When the reaction Mo(acac)* + H* → Mo* + Hacac* on Mo(321) (Hacac: acetylacetone (enol), acac: acetylacetonate) is calculated with optB88-vdW//rev-vdW-DF2 (remark: the same calculation in rev-vdW-DF2 missed its lab check; a much lower path may exist; only an estimate, as no saddle converged), the activation energy relative to the separately adsorbed reactants is 2.47 eV.

When the reaction Ru(EtCp)2* + O* → Ru(EtCp)* + cyclo[C(CH2CH3)(O)CHCHCHCH]* on Ru(10-15) is calculated with RPBE//rev-vdW-DF2 (remark: a much lower path may exist; only an estimate, as no saddle converged), the activation energy relative to the separately adsorbed reactants is 1.27 eV.